{"formula": "KNaBeGeCl6", "sg": "R3, No. 146", "case": "(0001) biaxial strain, ε = +1%", "xc": "DD-r2SCANH", "computed bandgap energy [eV]": 7.1}
{"formula": "lithium orthoniobate (Li3NbO4)", "sg": "P2/c, No. 13", "xc": "hybrid DFT (HSE06)", "computed bandgap energy [eV]": 5.6}
{"formula": "rock-salt yttrium mononitride", "case": "-0.75% uniaxial deformation along [001]", "xc": "hybrid DFT (HSE06)", "computed bandgap energy [eV]": 1.0, "observed": "unstrained YN (Fm-3m): band gap = 1.5 eV"}
{"formula": "ordered GaP0.5As0.5", "sg": "P-3m1, No. 164", "case": "cell parameters taken from Al2PAs", "xc": "EV93", "computed bandgap energy [eV]": 0.0, "observed": "unstrained GaP0.5As0.5 (alloy, F-43m): band gap = 2.05 eV"}
{"formula": "thortveitite (Sc2Si2O7)", "sg": "C2/m", "case": "at 5 GPa", "xc": "r2SCANh", "computed bandgap energy [eV]": 6.1}
{"formula": "BaRuAs", "sg": "P4/nmm, No. 129", "xc": "HSE06+D3(BJ)", "computed bandgap energy [eV]": 0.0}
{"formula": "Pd3Sb4", "sg": "C2/m", "case": "at 7.5 GPa", "xc": "DFT (r2SCAN)", "computed bandgap energy [eV]": 0.0}
{"formula": "VRh", "sg": "Cmmm", "xc": "rSCAN", "computed bandgap energy [eV]": 0.0}
{"formula": "LaGa2Si2", "sg": "P-3m1", "case": "on the lattice of LaAl2Si2", "xc": "hybrid DFT (HSE06)", "computed bandgap energy [eV]": 0.0}
{"formula": "Ag2HgGeS2Te2", "sg": "C2, No. 5", "xc": "DFT (r2SCAN)", "computed bandgap energy [eV]": 0.5}
{"formula": "CaS2C2O6F6", "sg": "R-3, No. 148", "case": "(0001) biaxial strain, ε_∥ = +2.4%, ε_⊥ = 0", "xc": "HSE06+D3(BJ)", "computed bandgap energy [eV]": 8.5}
{"formula": "Ru2Ga2Ge", "sg": "P-3m1, No. 164", "xc": "SG4", "computed bandgap energy [eV]": 0.0}
{"formula": "Mg3Pb4S7", "sg": "R-3m, No. 166", "case": "at 1.5 GPa", "xc": "DFT (PBEsol)", "computed bandgap energy [eV]": 0.0}
{"formula": "RuFeP4", "sg": "P2/m, No. 10", "case": "(001) biaxial strain, ε = +2%", "xc": "B1WC", "computed bandgap energy [eV]": 1.2}
{"formula": "NbMoCo", "sg": "Cm, No. 8", "case": "I4mm site ordering", "xc": "DFT (LDA)", "computed bandgap energy [eV]": 0.0}
{"formula": "ordered Na2Al0.5Ga0.5F5", "sg": "C2/m, No. 12", "case": "+3.6% [100]/[010] shear strain", "xc": "vdW-DF3-opt1", "computed bandgap energy [eV]": 5.7}
{"formula": "manganese silicon telluride (Mn3Si2Te6)", "sg": "P-31c, No. 163", "case": "at 6 GPa", "xc": "hybrid DFT (HSE06)", "remark": "not the ground state", "computed bandgap energy [eV]": 0.0}
{"formula": "antiperovskite Sc3InN", "sg": "Pm-3m", "xc": "DFT (PBEsol)", "computed bandgap energy [eV]": 0.0}
{"formula": "Hf5Mn4Cu", "sg": "P4/mmm, No. 123", "xc": "WC", "computed bandgap energy [eV]": 0.0}
{"formula": "cadmium metaniobate (CdNb2O6)", "sg": "C2/m, No. 12", "case": "(001) biaxial strain, ε = -3.6%", "xc": "LAK", "computed bandgap energy [eV]": 4.1}
{"formula": "ordered MnS0.5Te0.5", "sg": "I-42d, No. 122", "xc": "hybrid DFT (HSE06)", "remark": "not the ground state", "computed bandgap energy [eV]": 1.7}
{"formula": "NaAgZnSnS4", "sg": "I-4, No. 82", "xc": "hybrid DFT (HSE06)", "computed bandgap energy [eV]": 2.1}
{"formula": "InGaAl5P7", "sg": "R3m, No. 160", "case": "(0001) biaxial strain, ε = -1%", "xc": "DFT (r2SCAN)", "computed bandgap energy [eV]": 1.3}
{"formula": "BAl3P4", "sg": "Amm2, No. 38", "xc": "GW (G0W0 from HSE06)", "computed bandgap energy [eV]": 1.9}